We ran PBEsol on Mo (bcc) sigma-5 (210)[001] symmetric tilt boundary containing Pb (one solute atom per 0.89 nm²) (remark: the same calculation in r2SCAN missed its lab check) and found that its segregation energy from a substitutional site in bulk Mo (negative if bound) (most stable site) is -1.40 eV.